DFT results

r²SCAN+rVV10 predicts that the band of the Si-O stretch of OH bonded to Si (mixed with the motion of the slab's own bonds; the 2nd highest in wavenumber of 3 such; one mode per cell) at the reacting site after the step O-H* + Si(nPr)(OMe)3 → O-Si(nPr)(OMe)2* + MeOH on (101)-oriented alpha-cristobalite SiO2 with 4.9 Q3 Si-OH surface sites per nm² (1.6 nm² supercell) (remark: such values missed their lab check in r2SCAN+rVV10; the product may have lower forms) has a harmonic wavenumber of 957 cm-1 and a harmonic wavenumber with D in place of H of 957 cm-1. RPBE on rescaled PBEsol geometries predicts that a freestanding nanowire (growth direction [111], diameter 0.73 nm) of cubic platinum (Fm-3m, no. 225) (19 atoms per unit cell) (remark: this method missed its lab check on elements' work functions) has a work function of 4.92 eV. r²SCAN+rVV10 gives paired Al_Hf and V_O at the 180° DW on (100) in o-Hf0.5Zr0.5O2 (Pca2_1) (tetragonal pattern: kept, polar layers: in register, cation order: alternating planes along c, defect charge: +1, positions in nonpolar parent cell: (0, 0, 0) and (0.25, -0.25, -0.25), O site coordination: 3, wall area per defect: 51 Å²) a shortest bond of Al (at its best place at the wall) of 1.84 Å, a Bader charge of Al (at its best place at the wall) of 2.58 e, a shortest bond of Al (in its preferred domain) of 1.83 Å and a Bader charge of Al (in its preferred domain) of 2.58 e. HSE06 (relaxed in HSE06) predicts that interstitial O in amorphous In-Zn oxide (In:Zn = 5:1) (at a site where it rests at charge 0 as a peroxide ion, with O bonded to In at 2.19 Å, In at 2.26 Å, In at 2.37 Å, and O bonded to In at 2.18 Å, Zn at 2.20 Å, In at 2.23 Å) (remark: a learned potential made the glass; not checked against measurements, and a related check on crystals missed; one site in one model; a lower form of another sort isn't counted) has a transition level below conduction band (0/-1) of 0.13 eV, a transition level below conduction band (-1/-2) of 0.96 eV, a transition level above valence band (0/-1) of 1.81 eV and a transition level above valence band (-1/-2) of 0.99 eV. binary-encounter-Bethe (BEB) theory on Hartree-Fock orbitals with an ωB97M-V threshold predicts that gaseous SnMe3(OSiMe3) (name: trimethyl(trimethylsiloxo)tin) (remark: not checked against measurements) has a total electron-impact ionization cross section at 10 eV of 0.0949 Å², a total electron-impact ionization cross section at 12 eV of 0.714 Å², a total electron-impact ionization cross section at 15 eV of 2.54 Å², a total electron-impact ionization cross section at 20 eV of 8.60 Å², a total electron-impact ionization cross section at 30 eV of 17.1 Å² and a total electron-impact ionization cross section at 50 eV of 24.1 Å². B2GP-PLYP-D3(BJ)//ωB97X-D3(BJ) gives the dissociative attachment process e + RuHCl2 → H + RuCl2⁻ in the gas phase (remark: not checked against measurements) a thermochemical threshold energy at 0 K of -0.45 eV. r²SCAN molecular dynamics predicts that the oxygen recoil atom in aluminium oxide (corundum-type, 4-fold Al coordination, 190-atom cell, T = 0 K, single 46.9 eV recoil event along [0.96 -1 0.04 0.74], 29° from the vector to a bonded neighbor, aimed to pass 0.8 Å from the O atom 2.6 Å ahead) has a distance of the struck atom from its site (at 28.35 fs) of 2.37 Å, a distance of the struck atom from its site (at 42.49 fs) of 2.45 Å, a distance of the struck atom from its site (at 63.22 fs) of 2.77 Å, a distance of the struck atom from its site (at 92.59 fs) of 2.77 Å, a distance of the struck atom from its site (at 139.61 fs) of 2.69 Å and a distance of the struck atom from its site (at 211.01 fs) of 2.94 Å. r²SCAN ΔSCF predicts that a Zn atom (with a share of the trapped electrons; neighbours O at 1.97, 1.98 and 2.00 Å; nearest metal In at 2.80 Å; 4.17 Å from the defect) at interstitial H (charge -1; as a hydroxyl; nearest metals Zn at 2.4 Å, Zn at 2.4 Å, Zn at 2.6 Å, Zn at 2.8 Å and Zn at 2.9 Å) in amorphous In-Zn oxide (In:Zn = 1:5) (remark: not checked against measurements; a learned potential made the glass; it may ionize in a larger cell; metals trap two of the electrons, and in HSE06 such forms are almost never as stable as charge +1; includes a lasting rearrangement of the glass; without the cell's charged background, about 0.2 eV higher per unit of positive charge) has a core-level Zn 2p binding-energy shift (relative to its element's mean in the defect-free film) of -0.03 eV. r²SCAN+rVV10 gives P42/nmc tetragonal Hf0.5Zr0.5O2 containing 6.25% titanium on the metal sites (coherent with the (001) plane of the polar phase at -3% biaxial strain, in its own most stable orientation, one SQS supercell (Hf15Zr15Ti2O64)) (remark: this method missed its lab check; the tetragonal cell is distorted, and is tetragonal only on average) a mean static permittivity (at fixed strain) of 39.1, a static permittivity normal to the film (at fixed strain, with its fourfold axis along the film's normal) of 17.7, a lowest principal static permittivity (at fixed strain) of 17.7, a middle principal static permittivity (at fixed strain) of 43.9 and a highest principal static permittivity (at fixed strain) of 55.8. PBEsol on HSE06 geometries gives a regular Si-Si bond with added Cl (charge -1; 1.1 Å into the Si from the interface; nearest its centre are Si at 0.6 Å, O at 1.0 Å and O at 1.7 Å) in a stack of SiO2/Si(001) (model 2) (remark: atoms' shifts narrowly missed their lab check; one small model of the interface; the passivant doesn't stay bonded at the defect) an initial-state Si 2p binding-energy shift caused by the defect (one atom 0.6 Å from the defect's centre) of -0.38 eV, an initial-state O 1s binding-energy shift caused by the defect (one atom 1.0 Å from the defect's centre) of -0.55 eV, an initial-state O 1s binding-energy shift caused by the defect (one atom 1.7 Å from the defect's centre) of -0.37 eV, an initial-state Si 2p binding-energy shift caused by the defect (one atom 2.6 Å from the defect's centre) of -0.31 eV, an initial-state Si 2p binding-energy shift caused by the defect (one atom 2.7 Å from the defect's centre) of -0.24 eV and an initial-state Si 2p binding-energy shift caused by the defect (one atom 2.8 Å from the defect's centre) of -0.36 eV. HISS predicts that interstitial F in monoclinic HfO2 (P21/c) (net spin 2 μB at charge +1 and 1 μB at charge 0, in a metastable form at charge 0) (remark: the same atoms are lower as another defect) has a mass-weighted displacement ΔQ between the charge states (+1/0) of 3.73 amu^½ Å and a largest displacement of an atom between the charge states (+1/0) of 0.40 Å. BEEF-vdW + harmonic transition-state theory on rescaled rev-vdW-DF2 geometries and vibrations gives outward diffusion of O at the Al-terminated Al3Ta(110) surface (1.4 O atoms/nm², from its most stable site up to 2.15 Å deep to that on the surface) (remark: not checked against measurements) a log10 of the rate constant in s⁻¹ (200 °C) of 6.6, a log10 of the rate constant in s⁻¹ (300 °C) of 7.7 and a log10 of the rate constant in s⁻¹ (400 °C) of 8.5. scalar-relativistic CCSD(T) gives the Cr + Ba system (two neutral atoms in free space) (collision: head-on, energy: CM frame, electronic state: lowest found) (remark: not checked against measurements) a distance of closest approach (at 1 eV) of 2.347 Å, a distance of closest approach (at 30 eV) of 1.403 Å, a distance of closest approach (at 100 eV) of 1.111 Å, a distance of closest approach (at 300 eV) of 0.867 Å, a distance of closest approach (at 1000 eV) of 0.618 Å and a distance of closest approach (at 3000 eV) of 0.4424 Å. optB88-vdW//rev-vdW-DF2 gives the Rh(CF3C(O)CC(CF3)O) fragment adsorbed on the (211) surface of rhodium (remark: the same calculation in rev-vdW-DF2 missed its lab check) a formation energy (against Rh(s), H2O(g), CH4(g), HF(g) and H2(g)) of 8.63 eV. r²SCAN with half a core hole predicts that an O atom (of a hydroxyl; neighbours Ga at 1.90 Å (which has 4 O), Ga at 1.97 Å (5 O); H at 0.971 Å; 0.97 Å from the defect) at interstitial H (charge +1; as a hydroxyl; nearest metals Ga at 2.4 Å, Ga at 2.4 Å, Zn at 2.4 Å, Ga at 2.7 Å and Zn at 2.8 Å) in amorphous oxide with a metal composition of In:Ga:Zn = 1:2:1 (1 eV smearing, energy calibration from the experimental ZnO peak position) (remark: such values missed their lab check; a learned potential made the glass) has an onset of the O K-edge absorption (where the cross-section reaches 0.25 Mb) of 534.74 eV, a centroid of the O K-edge absorption (over 528 to 548 eV) of 540.23 eV and a peak energy of the O K-edge absorption (the only peak) of 537.8 eV. ωB97M-V/C-PCM//B3LYP-D4 predicts that the breaking of the Si-O bond in a cluster model of SiO2, Si(OSiH3)(OH)2-OH, on reaction with HF in the aqueous phase (3 additional explicit water molecules, 1 M etchant, associative mechanism) (remark: this method missed its lab check) has a Gibbs energy barrier at 25 °C (largest rise from the reactants or any minimum reached first) of 68.0 kJ/mol and a log10 of the Eyring rate per bond in s⁻¹ (25 °C, 1 mol/L of etchant) of 0.9. transition-state theory on rev-vdW-DF2//r²SCAN+rVV10 predicts that the reaction Si3H8(g) → SiH(SiH3)2* + H* (dissociative adsorption) at the two atoms of the upper terrace's last dimer (bare Si and bare Si) on clean Si(001)-(2×1) surface with rebonded SB step edges (surface cell area 4.73 nm²) (remark: r2SCAN+rVV10 missed its lab check on barriers; the steps were kept buckled, though a level form with spins is lower in some methods) has a log10 of the rate of crossing the barrier in s⁻¹ (from the gas at 1 Torr, per free site, 400 °C) of 2.6, a log10 of the rate of crossing the barrier in s⁻¹ (from the gas at 1 Torr, per free site, 600 °C) of 2.2, a log10 of the rate of crossing the barrier in s⁻¹ (from the gas at 1 Torr, per free site, 800 °C) of 2.0, a log10 of the rate of crossing the barrier in s⁻¹ (from the gas at 1 Torr, per free site, 1000 °C) of 1.9, a log10 of the rate constant of crossing the barrier in s⁻¹ (from the adsorbed state, 400 °C) of 8.9 and a log10 of the rate constant of crossing the barrier in s⁻¹ (from the adsorbed state, 600 °C) of 9.8. r²SCAN predicts that an O atom (bonded to 1 In and 3 Zn; 3.71 Å from the defect) at interstitial H (charge +1; as a hydroxyl; nearest metals In at 2.5 Å, In at 2.7 Å, In at 2.7 Å, Zn at 2.8 Å and Zn at 3.0 Å) in amorphous oxide with a metal composition of In:Ga:Zn = 5:1:6 (remark: such values missed their lab check; a learned potential made the glass) has a quadrupole coupling C_Q of ¹⁷O of -1.76 MHz and a field-gradient asymmetry η of 0.41. GGA-PBEsol predicts that Nd-substituted rutile TiO2 (12-f.u. supercell, 2 Nd_Ti, 1 oxygen vacancy) (lowest-energy configuration found, zero stress, space group P1) (remark: not checked against measurements; the rutile cell is partly reconstructed; the rutile cell can't hold a distortion that may lower it; 4f levels left out) has a calculated band gap of 2.39 eV. scalar-relativistic r²SCAN predicts that a free pair of neutral technetium atoms (lowest of the calculated electronic states) has a highest occupied orbital energy (0.3 Å apart) of -4.86 eV, a highest occupied orbital energy (0.35 Å apart) of -3.51 eV, a highest occupied orbital energy (0.4 Å apart) of -2.65 eV, a highest occupied orbital energy (0.45 Å apart) of -3.75 eV, a highest occupied orbital energy (0.5 Å apart) of -4.61 eV and a highest occupied orbital energy (0.6 Å apart) of -3.91 eV. LC-ωPBE-D3(BJ)/SMD//B3LYP-D4 predicts that acidic B–O hydrolysis by H3O⁺(aq) in borosilicate glass modeled as the B(OH)2–OSi(OH)3 cluster (3 additional explicit water molecules, 1 M etchant, associative mechanism) (remark: this method missed its lab check; the change with temperature is unreliable; probably too high, as the hydronium must stay beside the bond) has a log10 of the Eyring rate per bond in s⁻¹ (80 °C, 1 mol/L of etchant) of -0.4 and a log10 of the Eyring rate per bond in s⁻¹ (160 °C, 1 mol/L of etchant) of 0.1. harmonic transition-state theory on RPBE//rev-vdW-DF2 gives the elementary step SiCl3I* + * → SiCl3* + I* on TaSi2(10-12) with Si termination a log10 of the reaction probability per collision from the gas (300 °C) of -10.5. HSE06 ΔSCF on r²SCAN+rVV10 geometries predicts that a Hf atom (bonded to 4 N, and to 2 O of the surface) of intact adsorbed Hf(NEtMe)4 on clean m-ZrO2(-111) (adsorption density 0.75 nm⁻²) (remark: its lab check passed, but had no case like this; its calibration, in a metal, may not carry over; less sure for a transition metal in a compound) has a core-level Hf 4f7/2 binding energy (from the vacuum level of the adsorbate-free surface, calibrated to one measured line) of 20.46 eV. r²SCAN gives hexagonal tantalum mononitride (P-6m2, no. 187) (WC-type, uniaxial compression along [10-10], other stress components relaxed) a strain energy (at 12% compressive strain) of 354.5 meV/atom, a strain energy (at 14% compressive strain) of 489.0 meV/atom, a strain energy (at 16% compressive strain) of 642.0 meV/atom, a strain energy (at 16.6% compressive strain) of 690.4 meV/atom, a strain energy (at 18% compressive strain) of 804.2 meV/atom and a strain energy (at 20% compressive strain) of 849.9 meV/atom.